Computed values

RuCoAl₄ (R-3m), neutral antisite cobalt on the aluminum sublattice (Co_Al) (10-fold site), supercell size: 24 atoms | GGA-PBEsol | mean outward relaxation of the nearest neighbours around the defect: -0.042 Å | largest host-atom relaxation distance: 0.192 Å
LaSn2Pb (P4/mmm) | GGA-PBE | bulk modulus: 52 GPa
SnBiSbTe₄ (P2₁/m), nanosheet, 1 layer thick | HSE06@PBE | electron affinity: 4.1 eV
ordered Mg₀.₅Zn₀.₅O (11-20) surface (P3m1), 6.6 Å slab | HSE06@PBE | electron affinity: 3.4 eV